| Crystal | Symmetry | Case | Functional | Remark | Result | experimental value |
|---|---|---|---|---|---|---|
| ScIn2N3 | Immm | (010) surface, 11.6 Å film | HSE06 | - | E_vac − E_CBM 2.92 eV | - |
| Cd2SSe(100) surface | Pmmn | slab thickness = 7.8 Å | N12-SX | - | theoretical band gap Eg 0.98 eV | - |
| NbRh(101) surface | P4/mmm | slab thickness = 11.4 Å | HSE06 | doubtful: the cells may differ in a second way, such as a distortion that only some of them made, so their differences needn't come from the stated change | near-Fermi-level density of states (DOS, window half-width ≈ 0.2 eV) 0.529 states/eV per atom | - |
| Ti3Zn3N | Fd-3m | Mn dopant on a Ti site, site fraction 1/12 | GAM | - | near-Fermi-level density of states (DOS, window half-width ≈ 0.4 eV) 0.676 states/eV per atom; spin polarisation in the vicinity of the Fermi level -3.58 %; net magnetic moment of the simulation cell (spin only) 1.348 Bohr magnetons; maximum atom-resolved spin moment 3.263 Bohr magnetons | - |
| LaCo2Ga5(010) surface | Immm | slab thickness = 13.7 Å | HSE03 | - | theoretical band gap Eg 0.00 eV | - |
| β-Li3PO4 | - | Br dopant on an O site (site 3 of 3), site fraction 1/16 | DD-r2SCANH | - | theoretical highest occupied to lowest unoccupied eigenvalue gap 4.670 eV; net magnetic moment of the simulation cell (spin only) 1 Bohr magnetons; maximum atom-resolved spin moment 0.298 Bohr magnetons | - |
| CrFe3Ir4 | I4/mmm | - | LDA | doubtful | near-Fermi-level density of states (DOS, window half-width ≈ 0.2 eV) 1.162 states/eV per atom; spin polarisation in the vicinity of the Fermi level -14.41 %; maximum atom-resolved spin moment 1.952 Bohr magnetons | - |
| Au4In | C2/m | neutral In monovacancy, in the indium-rich limit, using a cell of 30 atoms | PBEsol | - | formation enthalpy 1.31 eV | - |
| Ba3Hf2MoO9 | P-3m1 | neutral Ba monovacancy (site 2 of 2), 30-atom supercell, referenced to the pure elements | LDA | doubtful: it includes the strain energy of another functional's geometry | formation enthalpy 4.77 eV | - |
| In2AlN3 | R3 | C dopant on a N site (site 2 of 4), site fraction 1/24 | r2SCAN | - | substitution energy 3.79 eV | - |
| Sc5In2Al | I4/mmm | - | MACE-MPA-0 (machine-learned potential) | doubtful: it relaxed to a cell whose proportions differ from the given one's by over 8% | incompressibility 62 GPa | - |
| YTe2 | - | (100)-oriented film, ≈11-Å-thick layer | LDA | doubtful | near-Fermi-level density of states (DOS, window half-width ≈ 0.2 eV) 0.408 states/eV per atom | - |
| ZrAsS | C2/m | neutral Zr monovacancy, 30 atoms per supercell | PBEsol | - | near-Fermi-level density of states (DOS, window half-width ≈ 0.4 eV) 0.295 states/eV per atom | - |
| Cu2PSe4 | I-42m | (101) surface, 14.5 Å film | HISS | - | theoretical band gap Eg 0.00 eV | - |
| WMo3Se6Te2 | Imm2 | neutral Se vacancy (site 2 of 3), 24-atom cell, from the pure elements | r2SCAN+rVV10 | - | formation enthalpy 3.47 eV | - |
| Ti3Te2 | I4/mmm | - | HSE06+D3(BJ) | - | near-Fermi-level density of states (DOS, window half-width ≈ 0.2 eV) 0.483 states/eV per atom | - |
| CuIn5Se8 | C2 | neutral Se vacancy (site 3 of 4), 28-atom cell | r2SCAN | - | theoretical largest gap near EF 0.771 eV; theoretical highest occupied to lowest unoccupied eigenvalue gap 0.771 eV | undoped CuIn5Se8 (phase not stated): band gap 1.15 eV |
| Mg4NbRh5(101) surface | P4/mmm | slab thickness = 12.2 Å | HSE12 | - | theoretical band gap Eg 0.00 eV | - |
| Y2FePt3Si4 | C222 | Lu dopant on an Y site, site fraction 1/6 | PBEsol | - | substitution energy 0.36 eV | - |
| Pd5Ag | C2/m | - | MACE-MPA-0 (machine-learned potential) | - | G_Hill 44.22 GPa; Young's modulus E in the Hill approximation 119.2 GPa; Poisson's ratio (Hill) 0.348; longitudinal wave velocity of the polycrystalline aggregate 4.129 km s⁻¹; polycrystalline shear wave velocity 1.993 km s⁻¹; Debye temperature from elastic constants 265.2 K | - |
| Sc4RhPd2Ga(10-10) surface | R-3m | slab thickness = 4.0 Å | HISS | - | theoretical band gap Eg 0.00 eV | - |
| Na3Ag2AuC6 | C2/m | - | r2SCAN | - | electron effective mass 0.33 m_e | - |
| Ca4Zn2Al | R-3m | - | r2SCAN | - | a 5.174 Å; lattice parameter c 25.40 Å | - |
| Hg2Zn3S4Se(010) surface | Cm | slab thickness = 3.9 Å | HSE06 | - | theoretical lowest direct band-gap energy E_dir 2.922 eV | - |
| RbSb | P212121 | (100) surface, 10.8 Å film | PBEsol | - | valence band maximum below the vacuum level 3.10 eV | - |
| Y5InSe4(001) surface | I4/m | slab thickness = 8.7 Å | PBEsol | - | electron work function 3.17 eV | - |
| Zn4SSe3 | I-42m | P dopant on a Se site (site 2 of 2), site fraction 1/12 | mBEEF | doubtful: it includes the strain energy of another functional's geometry | substitution energy 2.22 eV | - |
| Hf5Sn4 | P63/mcm | neutral Sn vacancy (8-fold site), 36-atom cell, Hf-rich | PET-OMAD-S (machine-learned potential) | - | formation enthalpy -0.15 eV | - |
| InTaO4 | Cmmm | (100) surface, 13.5 Å film | PBEsol | - | E_vac − E_CBM 6.19 eV | - |
| Co3Ni2(0001) surface | R-3m | slab thickness = 10.0 Å | r2SCAN | - | surface energy per unit area 2.04 J/m^2 | - |
| Pt4Se3SO16 | Imm2 | - | r2SCAN | - | electron effective mass 0.54 m_e | - |
| Hf2Se3 | P21/m | (010) surface, 11.0 Å film | HSE06 | - | E_vac − E_CBM 4.11 eV | - |